Calculations on SmMn7O12 [Im-3] with DFT-HSE06 (remark: 4f levels left out) yield a calculated band gap of 0.0 eV.
With DFT-r2SCAN, we obtain for Ba₂PtAg [No. 38] a calculated band gap of 0.0 eV.
With r²SCAN+rVV10, we obtain for Cr₂TiSe₆ [No. 12] a formation energy of -0.9 eV per atom.
With DFT-r2SCAN, we obtain for DyRhSn [No. 189] (remark: metallic, and in good metals electrons carry most of the heat) a bulk over shear modulus of 2.64, a longitudinal sound speed of 4.17 km/s, a transverse sound speed of 2.09 km/s, a mean sound speed of 2.35 km/s, a Debye temperature of 254 K and a minimum lattice thermal conductivity of 0.62 W/(m K).
With r²SCAN+rVV10, we obtain for C₁₁H₈Cl₂N₂OS [No. 2] an energy above hull of 301 meV/atom, a cohesive energy of 4.99 eV/atom and a density of 1.68 g/cm³.
Calculations on CrOBr [No. 59] with r²SCAN+U+rVV10 yield a formation energy of -1.7 eV per atom.
With DFT-r2SCAN, we obtain for SrAg₂GaSn [No. 107] a mean Bader basin volume (Sr) of 20.3 Å³, a mean Bader basin volume (Ag) of 23.8 Å³, a mean Bader basin volume (Ga) of 21.1 Å³ and a mean Bader basin volume (Sn) of 29.2 Å³.
With r²SCAN shifted to the HSE06 gap, we obtain for K₂TaF₇ [No. 62] a refractive index at long wavelengths of 1.45, an electronic permittivity of 2.11, a refractive index at 589 nm of 1.46, a birefringence at long wavelengths of 0.012, a birefringence at 589 nm of 0.013 and a Abbe number of 82. Experiment gives K2TaF7 (P21/c) a refractive index of 1.417 (single crystal, at 589 nm, middle principal value).
With DFT-HSE06, we obtain for SrFeF₅ [No. 14] a sizes of the largest moments within atomic spheres (Fe) of 4.09 μB and a sizes of the largest moments within atomic spheres (F) of 0.12 μB.
With DFT-r2SCAN, we obtain for V4Ni5Rh4 [I4/m] a mean Bader basin volume (V) of 9.1 Å³, a mean Bader basin volume (Ni) of 11.8 Å³ and a mean Bader basin volume (Rh) of 16.3 Å³.
Calculations on CsCeS₂ [No. 166] with r²SCAN+rVV10 yield an electron density of states mass of 0.96 m_e, an effective density of conduction states at 300 K of 2.4e+19 per cm³, a distance to the next conduction band of its spin of 0.22 eV, a distance to the conduction bottom of the other spin of 0.12 eV, a hole mass of 37 m_e and a hole density of states mass of 21 m_e.
With r²SCAN shifted to the HSE06 gap, we obtain for YbSiF7 [P21] an onset of direct absorption at 1 per μm of 6.27 eV, a calculated onset above band gap of 0.00 eV, an onset of direct absorption at 10 per μm of 13.40 eV, a direct absorption at 589 nm of 0.00 per μm and an efficiency of an ideal solar cell 0.5 μm thick by direct absorption of 0.0 %.
Calculations on BaPt₂In₅ [No. 71] with DFT-r2SCAN yield an interband ε2 (3 eV) of 9.8 and an interband ε2 (5 eV) of 5.0.
With r²SCAN+U, we obtain for K₃Mg₂CoF₉ [No. 164] an other spins edge below the valence band top of 0.96 eV and an other spins edge above the conduction band bottom of 1.56 eV.
Calculations on Mg₂Pd₅ZnB₂ [No. 127] with DFT-r2SCAN yield an electrons per atom (filled shells, Pd 4d) of 9.3, a band centre from the Fermi level (filled shells, Pd 4d) of -4.02 eV, an electrons per atom (filled shells, Zn 3d) of 10, a band centre from the Fermi level (filled shells, Zn 3d) of -7.57 eV, an electrons per atom (filled shells, B 2p) of 2.6 and a band centre from the Fermi level (filled shells, B 2p) of -4.63 eV.
Calculations on Sb2SeBr [R-3m] with r²SCAN+rVV10 yield a volume of 31 Å³ per atom.